Simulation summary

tantalum nitride (P-6m2), (10-10) cleavage through a layer of substitutional S on N sites, WC prototype, S coverage 2.95 nm⁻², i.e. 1 S per 4 primitive in-plane cells, charge-neutral supercell, cut through an interplanar gap of 1.70 Å, one face N-terminated and the other Ta-terminated
functional: PBEsol on rescaled r2SCAN geometries
remark: not checked against measurements; may be of another magnetic state; the clean faces are a reconstruction, which may need heat to form
change in the relaxed work of separation per S atom (its segregation energy from the crystal to the new surface, negative if it embrittles): -3.27 eV
relative change in the relaxed work of separation (from the pure crystal's): -37.2 %
relaxed work of separation (both faces together): 2.64 J/m²